First-principles data

We ran r2SCAN with half a core hole on an O atom (neighbours Ga at 1.85 Å (which has 4 O), Zn at 1.87 Å (3 O), In at 2.27 Å (6 O), In at 2.39 Å (6 O); 3.02 Å from the defect) at an O vacancy (charge 0; the missing O was bonded to 2 Ga and 1 Zn; nearest metals Ga at 1.6 Å, Ga at 1.6 Å, Zn at 2.0 Å, Zn at 3.8 Å and In at 3.8 Å) in a-InGaZnO4 (1 eV broadening, energy scale calibrated to ZnO's measured peak) (remark: such values missed their lab check; a learned potential made the glass) and found that its onset of the O K-edge absorption (where the cross-section reaches 0.25 Mb) is 531.82 eV, its centroid of the O K-edge absorption (over 528 to 548 eV) is 538.97 eV, its peak energy of the O K-edge absorption (1st of 4 peaks) is 537.8 eV, its peak energy of the O K-edge absorption (2nd of 4 peaks) is 540.1 eV, its peak energy of the O K-edge absorption (3rd of 4 peaks) is 544.4 eV and its peak energy of the O K-edge absorption (4th of 4 peaks) is 546.5 eV. When an O atom (neighbours Ga at 1.87 Å (which has 5 O), In at 2.06 Å (6 O), In at 2.10 Å (5 O)) in amorphous indium gallium zinc oxide with an atomic ratio of In:Ga:Zn = 2:1:1 (defect-free, quenched sample 3, 1 eV broadening, energy scale calibrated to ZnO's measured peak) is calculated with LAK with a full core hole on r2SCAN geometries (remark: such values missed their lab check; a learned potential made the glass), the onset of the O K-edge absorption (where the cross-section reaches 0.25 Mb) is 531.73 eV, the centroid of the O K-edge absorption (over 528 to 548 eV) is 538.54 eV, the peak energy of the O K-edge absorption (1st of 3 peaks) is 533.6 eV, the peak energy of the O K-edge absorption (2nd of 3 peaks) is 535.6 eV and the peak energy of the O K-edge absorption (3rd of 3 peaks) is 538.8 eV. We ran r2SCAN with a full core hole on an O atom (neighbours Ga at 1.78 Å (which has 4 O), In at 2.05 Å (5 O)) in amorphous indium gallium zinc oxide with an atomic ratio of In:Ga:Zn = 4:2:3 (defect-free, quenched sample 4, 1 eV broadening, energy scale calibrated to ZnO's measured peak) (remark: such values missed their lab check; a learned potential made the glass) and found that its onset of the O K-edge absorption (where the cross-section reaches 0.25 Mb) is 530.97 eV, its centroid of the O K-edge absorption (over 528 to 548 eV) is 538.25 eV, its peak energy of the O K-edge absorption (1st of 3 peaks) is 533.7 eV, its peak energy of the O K-edge absorption (2nd of 3 peaks) is 537.0 eV and its peak energy of the O K-edge absorption (3rd of 3 peaks) is 545.1 eV. When an O atom (neighbours Zn at 2.00 Å (which has 4 O), In at 2.05 Å (6 O), In at 2.09 Å (5 O)) in amorphous indium gallium zinc oxide with an atomic ratio of In:Ga:Zn = 2:1:2 (defect-free, quenched sample 3, 1 eV broadening, energy scale calibrated to ZnO's measured peak) is calculated with LAK with a full core hole on r2SCAN geometries (remark: such values missed their lab check; a learned potential made the glass), the onset of the O K-edge absorption (where the cross-section reaches 0.25 Mb) is 530.82 eV, the centroid of the O K-edge absorption (over 528 to 548 eV) is 538.40 eV, the peak energy of the O K-edge absorption (1st of 4 peaks) is 532.0 eV, the peak energy of the O K-edge absorption (2nd of 4 peaks) is 533.4 eV, the peak energy of the O K-edge absorption (3rd of 4 peaks) is 536.7 eV and the peak energy of the O K-edge absorption (4th of 4 peaks) is 546.2 eV.